First-principles data

Calculations on an In atom (bonded to 5 O; 3.49 Å from the defect) at interstitial H (charge -1; as H on metal; nearest metals Zn at 1.7 Å, Zn at 1.7 Å, Ga at 2.8 Å, Zn at 3.4 Å and Ga at 3.5 Å) in amorphous InGaZnO4 with r2SCAN (remark: such values missed their lab check, which had only other elements; a learned potential made the glass; usually not the lowest form at this charge; includes a lasting rearrangement of the glass) yield a ¹¹⁵In quadrupolar coupling constant C_Q of 268 MHz and an EFG asymmetry parameter η of 0.26.